## L12 MgAg<sub>3</sub> in Pm-3m
r²SCAN with spin–orbit coupling results
remark: not checked against measurements
ballistic conductance per unit area across the (001) plane: 0.830 ×10¹⁵ S/m²
ballistic conductance per unit area across the (110) plane: 0.895 ×10¹⁵ S/m²
ballistic conductance per unit area across the (111) plane: 0.876 ×10¹⁵ S/m²
ballistic conductance per area, mean over all planes: 0.868 ×10¹⁵ S/m²

## clean MgO(100), ligand transfer O* + SF4 → O-SF3* + F*, which hands F to a top Mg atom (originally bonded to 5 O), surface area of 1.41 nm² per cell
transition-state theory on ωB97M-V//r²SCAN+rVV10 results
remark: not checked against measurements
log10 k (k in s⁻¹) at 150 °C, starting from the adsorbed state: 6.9
log10 k (k in s⁻¹) at 250 °C, starting from the adsorbed state: 8.0
log10 k (k in s⁻¹) at 350 °C, starting from the adsorbed state: 8.8

## a free-standing (100) film of 6 cation layers cut from monoclinic (P21/c) ZrO2, with 2 H2O taken up on each face per 28 Å² cell
r²SCAN+rVV10 results
remark: not checked against measurements
bond length averaged over cation layer 1 as counted from each of the two surfaces: 2.148 Å
bond length averaged over cation layer 2 as counted from each of the two surfaces: 2.141 Å
bond length averaged over cation layer 3 as counted from each of the two surfaces: 2.143 Å

## gas-phase reaction Mn(dmamp)2 → Mn(dmamp) + dmamp, dmamp: 1-dimethylamino-2-methyl-2-propoxo
PBE0-D3(BJ) results
Mn-O bond length to the leaving ligand in the reactant: 1.911 Å
Mn-N bond length to the leaving ligand in the reactant: 2.328 Å
Wiberg-Mayer bond order to the leaving group (total): 0.63
net charge on the dissociating ligand in the undissociated reactant from Bader analysis: -0.71 e
electronic dissociation energy to frozen fragments: 450 kJ mol⁻¹

## methylated a-SiO<sub>2</sub> (SiOCH model) with 2.8 Si-CH<sub>3</sub> and 1.4 OH per nm², tricarbonyl(trimethylenemethane)ruthenium adsorbed on a full inhibitor layer of HCOOH (bound by HCOOH + OH* → CHO2* + H2O; 1.4 per nm²), less one molecule per cell,, A = 1.45 nm², P = 10 Pa
transition-state theory on rev-vdW-DF2//r²SCAN+rVV10 results
remark: not checked against measurements; one patch of a glass that a learned potential made; the slab may have a lower form; with estimated vibrations
log₁₀ of the equilibrium fractional surface coverage of the undissociated molecule at 250 °C, reactions excluded: -10.2

## gas-phase ion-pair formation e⁻ + AlMe2(NMe3) → AlMe2⁻ + NMe3⁺ + e⁻
r²SCAN-D4//ωB97X-D3(BJ) results
remark: not checked against measurements
thermodynamic threshold energy at 0 K: 7.77 eV

## the reactant complex of the gas-phase protolysis MoO2Br2 + H2O2 → MoO2(OOH)Br + HBr, singlet
r²SCAN-D4//ωB97X-D3(BJ) results
remark: not checked against measurements
enthalpy relative to the separated reactants at 298 K: -36.2 kJ mol⁻¹

## dititanium nitride in P4<sub>2</sub>/mnm, C bound to the Ti vacancy, carbon with 6 Ti and 1 N in its coordination shell
r2SCAN results
nearest C–Ti separation: 1.97 Å
nearest C–N separation: 2.56 Å
distance from C to the nearest occupied ideal Ti lattice site: 1.76 Å
distance from C to the nearest Ti vacancy: 3.5 Å